First-principles data

r²SCAN gives Y<sub>2</sub>Rh<sub>3</sub>Ir intermetallic in No. 166 an interband ε<sub>2</sub> averaged over 800–2500 nm of 61.
r²SCAN predicts that LaY2Mg3Pt3 in Amm2 has a mean net atomic charge of La from Bader analysis of 1.35 e, a mean net atomic charge of Y from Bader analysis of 1.67 e, a mean net atomic charge of Mg from Bader analysis of 1.42 e and a mean net atomic charge of Pt from Bader analysis of -2.98 e.
r²SCAN gives the tantalum molybdenum boride Ta<sub>2</sub>MoB<sub>2</sub> in No. 127 a total DOS at the Fermi energy calculated with SOC of 0.20 per eV per atom.
GW (G₀W₀@r2SCAN) predicts that α-triphosphorus pentanitride in No. 15 has a calculated bandgap energy of 5.98 eV. Experimentally, P3N5 (amorphous) has an optical gap of 5.1 eV (film, approximate value).
r2SCAN+rVV10 gives the chromium titanium sulfide CrTi<sub>2</sub>S<sub>6</sub> in No. 12 an elastic constant C<sub>44</sub> of 29.5 GPa, an elastic constant C<sub>55</sub> of 28.7 GPa, an elastic constant C<sub>66</sub> of 22.2 GPa, an elastic constant C<sub>15</sub> of 17.3 GPa, an elastic constant C<sub>25</sub> of 1.3 GPa and an elastic constant C<sub>35</sub> of 27.8 GPa.
r²SCAN gives TiCu2P2 in P-3m1 a nearest-neighbour bond length d(Cu–P) of 2.27 Å and a nearest-neighbour bond length d(Ti–P) of 2.57 Å.
r²SCAN predicts that the hafnium boride Hf<sub>2</sub>B<sub>3</sub> in No. 63 has a reflectance (λ = 450 nm) of 46 %, a reflectance (λ = 550 nm) of 46 %, a reflectance (λ = 633 nm) of 46 % and a reflectance (λ = 650 nm) of 46 %.
r²SCAN gives Zr<sub>6</sub>IrAl<sub>2</sub> intermetallic in No. 189 a cell volume per atom of 20.9 A^3/atom.
r2SCAN+rVV10 gives the titanium tin sulfide TiSnS<sub>3</sub> in No. 11 a 3d orbital population per Ti atom (occupied states) of 2.6, an occupied Ti 3d band center relative to the Fermi level of -3.44 eV, a 5s orbital population per Sn atom (occupied states) of 1.7, an occupied Sn 5s band center relative to the Fermi level of -6.06 eV, a 5p orbital population per Sn atom (occupied states) of 1.7 and a 3p orbital population per S atom (occupied states) of 4.6.
r²SCAN predicts that Sc<sub>3</sub>NiZn intermetallic in No. 63 has a Zn quadrupolar coupling constant C<sub>Q</sub> (absolute value) of 3.28 MHz and a highest ν<sub>NQR</sub>(Zn) of 0.984 MHz.
r2SCAN+U gives CuSbTeO<sub>6</sub> in No. 163 a total DOS at the Fermi energy calculated with SOC of 0.04 per eV per atom.
r2SCAN shifted to the HSE06 gap+SOC predicts that the barium bismuth antimonide Ba<sub>3</sub>BiSb in No. 14 has a calculated absorption onset energy minus bandgap of 0.32 eV, an absorption threshold for vertical transitions at α = 10 μm⁻¹ of 1.42 eV, a direct optical absorption coefficient α at λ = 589 nm of 30 per μm and a theoretical maximum power conversion efficiency of a 0.5 μm thick solar cell from direct absorption of 19.4 %.